{"compound": "W", "space_group": "Im-3m, #229", "system": "P hopping between interstitial positions, P2 atmosphere at 1 bar, treated as a dilute solid solution with no compound precipitation", "method": "r2SCAN + harmonic transition-state theory", "remark": "not checked against measurements; the barrier differs much at the rougher settings that chose the path", "log10 permeability in atoms/(m·s) at 100 °C": -54.6, "log10 permeability in atoms/(m·s) at 400 °C": -22.8, "log10 permeability in atoms/(m·s) at 800 °C": -8.0}
{"compound": "amorphous indium gallium zinc oxide with an atomic ratio of In:Ga:Zn = 4:2:3", "system": "O atom (bonded to 3 In and 1 Ga; 3.55 Å from the defect) at an O vacancy (charge +2; the missing O was bonded to 2 In and 1 Zn; nearest metals Zn at 2.0 Å, In at 2.4 Å, In at 2.6 Å, In at 3.1 Å and Zn at 3.1 Å)", "method": "r2SCAN", "remark": "such values missed their lab check; a learned potential made the glass; the sign means little, as η is near 1", "¹⁷O quadrupolar coupling constant C_Q [MHz]": -1.52, "EFG asymmetry parameter η": 0.99}
{"compound": "bare Co(0001)", "system": "reaction Ru(tmm)(CO)3 → C7H5O3Ru* + H* (by C-H scission; Ru(tmm)(CO)3 = tricarbonyl(trimethylenemethane)ruthenium) at a full inhibitor layer of ethanol (bound by EtOH → C2H5O* + ½ H2; 5.4 per nm²), 1.47 nm² cell", "method": "rev-vdW-DF2//r2SCAN+rVV10", "remark": "not checked against measurements; the inhibitors move aside, over an unknown barrier", "reaction energy from the separated reactants to the adsorbed products [eV]": 1.01}
{"compound": "gaseous MoOCl(NMe2)", "system": "name: chloro(dimethylamido)oxomolybdenum", "method": "ωB97X-D3(BJ)", "remark": "a ground state's spin is unsure", "Hirshfeld atomic charge of Mo [e]": 0.70, "Hirshfeld atomic charge of O [e]": -0.36, "Hirshfeld atomic charge of Cl [e]": -0.28, "Hirshfeld partial charge of the N(CH3)2 ligand [e]": -0.06, "Mo Hirshfeld spin population": 1.79, "O Hirshfeld spin population": -0.01}
{"compound": "amorphous InGaZnO4 of low density (4.75 g/cm³)", "system": "O atom (bonded to 3 In; 3.41 Å from the defect) at an O vacancy holding one H (charge -1; as H on metal; the missing O was bonded to 2 In and 1 Ga; nearest metals Ga at 1.9 Å, In at 2.0 Å, In at 2.2 Å, Zn at 3.3 Å and Zn at 3.4 Å)", "method": "r2SCAN", "remark": "such values missed their lab check; a learned potential made the glass; the structure isn't a minimum in HSE06; metals trap two of the electrons, and in HSE06 such forms are almost never as stable as charge +1", "¹⁷O quadrupolar coupling constant C_Q [MHz]": 5.21, "EFG asymmetry parameter η": 0.42}
{"compound": "O-loss channel forming AsF3⁻ in DEA to gaseous AsOF3", "method": "ωB97M-V//ωB97X-D3(BJ)", "remark": "not checked against measurements; unsure, as CCSD(T) disagrees", "0 K thermochemical threshold energy [eV]": 1.96}
{"compound": "N2OSi2", "space_group": "Cmc2_1, #36", "system": "substitutional Sb impurity at the Si site (SbSi), q = +1", "method": "r2SCAN", "remark": "such values missed their lab check", "initial-state O 1s core-level binding energy shift relative to the pristine crystal for an atom 1.9 Å from the defect center [eV]": 1.56, "initial-state N 1s core-level binding-energy shift relative to the perfect crystal, averaged over 3 atoms 1.9 Å from the defect center [eV]": 1.61, "initial-state N 1s core-level binding-energy shift relative to the perfect crystal, averaged over 2 atoms 3.2 Å from the defect center [eV]": 0.88, "initial-state O 1s core-level binding energy shift relative to the pristine crystal for an atom 3.3 Å from the defect center [eV]": 0.79, "initial-state N 1s core-level binding energy shift relative to the pristine crystal for an atom 3.5 Å from the defect center [eV]": 0.77}
{"compound": "reaction Si3H8* → SiH3SiH2* + SiH3* on Si-terminated C54-TiSi2(111) precovered with 8.8 Si per nm²", "system": "surface cell area 1.36 nm²", "method": "optB88-vdW//rev-vdW-DF2", "remark": "the same calculation in rev-vdW-DF2 missed its lab check on clean surfaces' barriers; it binds differently on the clean surface", "change in apparent activation energy relative to the clean surface, both measured from the gas phase [eV]": 0.76}
{"compound": "Cd adatom on porous free-standing graphene lacking one six-atom ring, with 6 in-plane N atoms taking the place of the rim atoms", "method": "r2SCAN+rVV10", "remark": "not checked against measurements; the atom falls into the opening, which then holds it; a hop in from further out wasn't calculated; leaving the opening costs more", "cross-layer diffusion barrier starting at the landing site [eV]": 0.00}
{"compound": "β-Si3N4(0001) with 6.0 OH and 6.0 NH per nm²", "system": "Mo(C6H6)2 adsorbed, 1.50 nm² cell", "method": "r2SCAN+rVV10", "remark": "the slab has a lower form", "shortest distance from the molecule's Mo to the surface's H [Å]": 2.67, "net charge of the adsorbed molecule by Bader charge analysis [e]": 0.08}
{"compound": "Y,Si-codoped t-HfO2 (P42/nmc) with 6.25% Y and 3.12% Si on the cation sublattice and 1.56% of O sites vacant for charge compensation", "system": "zero stress, one Hf29Y2SiO63 special quasirandom structure (SQS)", "method": "LDA", "remark": "the same calculation in r2SCAN+rVV10 missed its lab check", "orientationally averaged static dielectric constant, clamped cell": 34.6, "minimum principal static dielectric constant (clamped, constant strain)": 22.9, "middle principal static relative permittivity at fixed strain": 37.8, "largest principal low-frequency dielectric constant, clamped (fixed strain)": 43.2}
{"compound": "Pca2₁ ZrO2", "system": "film orientation (011), biaxial strain ε = -2%", "method": "PBEsol", "remark": "not checked against measurements", "orientationally averaged static dielectric constant, clamped cell": 25.2, "static dielectric constant normal to the film at fixed strain": 27.2, "direction-averaged optical permittivity": 5.53, "static k value along the long a-axis at fixed strain": 21.3, "clamped static relative permittivity along b": 27.7, "static k value along the polar c axis at fixed strain": 26.7}
{"compound": "OZn", "system": "substitutional Ti impurity at the Zn site (TiZn), charge +2, atom: Zn with 4 O at 1.94 to 2.10 Å, 3.3 Å from the defect", "method": "PBEsol ΔSCF on r2SCAN geometries", "remark": "such values missed their lab check, which had only other elements", "Zn 2p BE shift vs. pristine crystal [eV]": 0.99}
{"compound": "the aqueous reaction CH3C(O)OOH + GeH(OH)(GeH3)2 → CH3COOH + Ge(OH)2(GeH3)2", "system": "undissociated molecules at 1 mol/L in pure water, no explicit solvent", "method": "ωB97M-V/SMD//B3LYP-D4", "remark": "checked against only a few measurements", "ΔG_rxn at 25 °C [kJ mol⁻¹]": -379.5, "electronic reaction energy [kJ mol⁻¹]": -387.5}
{"compound": "otherwise adsorbate-free Si(001) 2×1 surface with one C atom in the subsurface directly under the adsorption site", "system": "reaction PH2* → PH* + H* (decomposition of an adsorbed fragment; the group's H moves to a surface Si atom that is three or more bonds from its site, and its P atom bonds to a surface Si atom that is two bonds from its site) at the two atoms of one dimer (Si-PH2 and Si-H), 2.36 nm² surface cell", "method": "HSE06-D3(BJ)//r2SCAN+rVV10", "remark": "not checked against measurements; the initial surface has a lower form", "reaction energy (negative = exothermic) [eV]": -1.46, "reaction energy for forming the product at the most favourable site found [eV]": -1.52}
{"compound": "amorphous HfO2 with 6.7 OH per nm²", "system": "reaction [C6H6N]* + HfI4 → I* + [C6H6N]HfI3 at a full inhibitor layer of aniline (bound by aniline + OH* → C6H6N* + H2O; 4.2 per nm²), less one molecule per cell,, 1.19 nm² cell, gas at 10 Pa", "method": "transition-state theory on HSE06-D3(BJ)//r2SCAN+rVV10", "remark": "not checked against measurements; from a constrained structure, not a true saddle; in the adsorbed product the ligand only bridges to the surface; one patch of a glass that a learned potential made; the constraint may raise the top; with estimated vibrations", "log10(k_rev/s⁻¹) at 250 °C": 10.2}
{"compound": "cubic diamond (C)", "system": "Si substitutional (SiC), defect conc. 1E20/cm³, charge 0", "method": "PBEsol (partly with r2SCAN force constants) + T-matrix and Boltzmann transport", "remark": "the same calculation in r2SCAN missed its lab check", "mean phonon relaxation rate due to defect scattering at 4 THz [ns⁻¹]": 0.17, "mean phonon relaxation rate due to defect scattering at 6 THz [ns⁻¹]": 0.96, "mean phonon relaxation rate due to defect scattering at 8 THz [ns⁻¹]": 4.0, "mean phonon relaxation rate due to defect scattering at 12 THz [ns⁻¹]": 110, "mean phonon relaxation rate due to defect scattering at 16 THz [ns⁻¹]": 150, "mean phonon relaxation rate due to defect scattering at 24 THz [ns⁻¹]": 79}
{"compound": "RuO(OH)/Ru(0001)", "method": "rev-vdW-DF2", "remark": "this method missed its lab check", "ΔEf (vs. Ru(s), H2O(g), H2(g)) [eV]": 0.42}
{"compound": "the gas-phase dissociative ionization e⁻ + MoH(CO) → MoH + CO⁺ + 2 e⁻", "method": "B2GP-PLYP-D3(BJ)//ωB97X-D3(BJ)", "remark": "not checked against measurements", "0 K thermochemical threshold energy [eV]": 14.95}
{"compound": "SiF4/Ir(111)", "method": "r2SCAN+rVV10//rev-vdW-DF2", "remark": "the same calculation in rev-vdW-DF2 missed its lab check", "surface binding energy of the adsorbate, Eb (negative if bound) [eV]": -0.34, "ΔE_form with HF, SiH4 and H2 gases as the energy reference [eV]": -5.87}
{"compound": "complex formation in water according to [Cu(H2O)6]²⁺ + C6H5O7³⁻ = [Cu(C6H5O7)(H2O)3]⁻ + 3 H2O", "system": "ligand, in any protonation state: citrate", "method": "ωB97M-V/SMD//B3LYP-D4 with no outer waters", "remark": "this method missed its lab check; the method's mean absolute error on like measurements is 8.1 log units", "lg K for complex formation at 25 °C": 22.1, "ΔG° of reaction at 25 °C [kJ mol⁻¹]": -126.4}
{"compound": "gas-phase ion-pair formation e⁻ + ZrF4(thf) → ZrF3(thf)⁺ + F⁻ + e⁻", "system": "thf: tetrahydrofuran", "method": "B2GP-PLYP-D3(BJ)//ωB97X-D3(BJ)", "remark": "not checked against measurements", "0 K thermochemical threshold energy [eV]": 8.87}
{"compound": "Co + Sn system (two neutral atoms in free space)", "system": "lowest-energy spin-unrestricted solution found", "method": "scalar-relativistic PBE0", "remark": "unlike r2SCAN's", "net number of unpaired electrons at 0.5 Å": 1, "net number of unpaired electrons at 1.2 Å": 3, "net number of unpaired electrons at 1.5 Å": 3}
{"compound": "H-terminated Si(100)-(2×1) with one H per dimer atom", "system": "reaction Si-H* + Hf(OMe)4 → Si-Hf(OMe)3* + MeOH (ligand exchange on a hydrogen-ended surface), 1.18 nm² surface cell", "method": "r2SCAN+rVV10", "Hf–Si distance for the bond formed in the reaction, in the product [Å]": 2.71}
{"compound": "AsIn", "system": "K in an interstitial position (K_i), Δμi = 0 for all elements, relative to the elemental phases", "method": "rev-vdW-DF2 with HSE06 band edges", "remark": "a lower state may be missing; not checked against measurements", "formation energy (EF = Eg/2) [eV]": 0.54, "lowest-formation-energy charge state at midgap [e]": 1}
{"compound": "(1,5-cyclooctadiene)dimethylplatinum adsorbed on hydroxylated α-Al2O3(0001), with 15.3 bridging OH per nm²", "system": "molecular adsorbate, areal density 0.73 nm⁻²", "method": "r2SCAN+rVV10", "closest nonbonded contact between adsorbate Pt and surface H [Å]": 2.85, "maximum change in Pt–C bond length upon adsorption [Å]": 0.024}
{"compound": "gas-phase dissociation MeCN⁺ → CH2CN⁺ + H", "system": "parent molecule: acetonitrile", "method": "ωB97M-V//ωB97X-D3(BJ)", "remark": "not checked against measurements", "0 K dissociation energy [eV]": 2.42}
{"compound": "*C2H2 → *CHC + *H on t-MoSi2(112) (tetragonal phase, Si-terminated)", "method": "rev-vdW-DF2", "remark": "not checked against measurements", "reaction energy E_rxn, non-interacting separate adsorbates [eV]": -0.24}
{"compound": "gas-phase dissociative electron attachment e⁻ + SiMeCl → SiMe + Cl⁻", "method": "PBE0-D3(BJ)//ωB97X-D3(BJ)", "remark": "not checked against measurements", "0 K thermochemical threshold energy [eV]": 0.97}
{"compound": "clean (111) facet of Cu", "system": "reaction Hf(NMe2)4 → C8H23HfN4* + H* (by C-H scission; Hf(NMe2)4 = tetrakis(dimethylamido)hafnium) at a full inhibitor layer of pivalic acid (bound by tBuCOOH → C5H9O2* + ½ H2; 3.4 per nm²), 1.48 nm² supercell", "method": "r2SCAN+rVV10", "remark": "the inhibitors move aside, over an unknown barrier", "transition-state Bader charge of the reacting Cu atom [e]": 0.07, "transition-state Bader charge of the reacting C atom [e]": 0.57, "transition-state Bader charge of the reacting H atom [e]": -0.23}
{"compound": "amorphous SiO2 surface bearing 4.1 OH groups per nm²", "system": "reaction C2H3O2* + H2O → AcOH + OH* at a full inhibitor layer of acetic acid (bound by AcOH + OH* → C2H3O2* + H2O; 3.4 per nm²), 1.45 nm² supercell", "method": "r2SCAN+rVV10", "remark": "this method missed its lab check on layers' densities and losses; one patch of a glass that a learned potential made; the slab has a lower form", "reaction energy from the separated reactants to the adsorbed products [eV]": -0.51, "reaction energy from the separated reactants to the separated products [eV]": 0.10, "product desorption energy [eV]": 0.61}
{"compound": "bare AlN(10-10) surface", "system": "N atom (in C4H12NSi; bonded to 2 C and Si, and to Al of the surface) of reacted SiMe2(NMe2)2 (split into C4H12NSi (on Al and N) and C2H6N (on Al)), adsorbed at an areal density of 1.08/nm²", "method": "r2SCAN ΔSCF on r2SCAN+rVV10 geometries", "remark": "its lab check passed, but had no case like this; other products may be lower", "binding energy Eb of the nitrogen 1s level with respect to the vacuum level of the surface without adsorbates (calibrated to one measured line) [eV]": 404.59, "binding energy offset of the nitrogen 1s photoemission peak from the substrate's own peak [eV]": 3.48, "initial-state component of the N 1s binding energy shift with respect to the substrate line [eV]": 2.83, "final-state term of ΔEB(N 1s) relative to the substrate peak [eV]": 0.65}